First-principles data

Sc₄AsSb₂Bi (space group P2/m), neutral bismuth antisite on the arsenic site (BiAs), supercell of 32 atoms
functional: r2SCAN+SOC
density of states N(E) averaged over approximately EF ± 0.4 eV: 0.185 states/eV per atom

Zr₂TiNi₉ (space group P4/mmm)
functional: DFT (r2SCAN)
remark: doubtful: the average over energy may be far from the value at the Fermi level itself, and can even change the other way
density of states N(E) averaged over approximately EF ± 0.4 eV: 0.764 states/eV per atom

Ge3C4 (space group Cm)
functional: DFT (LDA)
density of states N(E) averaged over approximately EF ± 0.4 eV: 0.169 states/eV per atom

Hf₃TiIn (space group Cmcm), tantalum atom occupying a hafnium lattice site (TaHf) (site 2 of 3), x_Ta = 16.7%
functional: TM
density of states N(E) averaged over approximately EF ± 0.4 eV: 0.965 states/eV per atom

Cu3SbS4 (space group Pmn21), Si substituting for Cu (site 1 of 2), 1 in 12
functional: DFT-PBEsol
density of states N(E) averaged over approximately EF ± 0.4 eV: 0.447 states/eV per atom

Sr₂IrAuC (space group P4/mmm), potassium atom occupying a strontium lattice site (KSr), on 1 of 12 sublattice sites
functional: HSE12s
density of states N(E) averaged over approximately EF ± 0.4 eV: 0.268 states/eV per atom

CuPtSb (space group Cmce)
functional: DFT-PBEsol
density of states N(E) averaged over approximately EF ± 0.4 eV: 0.376 states/eV per atom

Ag₂Cu (space group P4/mmm), neutral helium interstitial (Heᵢ), supercell of 24 atoms
functional: DFT (r2SCAN)
density of states N(E) averaged over approximately EF ± 0.4 eV: 0.245 states/eV per atom

Ni2Zr2Ge3 (space group P21/m)
functional: TM
density of states N(E) averaged over approximately EF ± 0.4 eV: 0.485 states/eV per atom

AuAl (space group P-6m2), indium atom occupying an aluminum lattice site (InAl), x_In = 5.56%
functional: HSE12s
density of states N(E) averaged over approximately EF ± 0.4 eV: 0.265 states/eV per atom

YRuSi (space group P4/nmm), Pd substituting for Ru, 1 in 8
functional: hybrid DFT (HSE06)
density of states N(E) averaged over approximately EF ± 0.4 eV: 0.427 states/eV per atom

BaSrPdAl (space group R3m), neutral aluminum antisite on the palladium site (AlPd), supercell of 28 atoms
functional: DFT (r2SCAN)
density of states N(E) averaged over approximately EF ± 0.4 eV: 0.852 states/eV per atom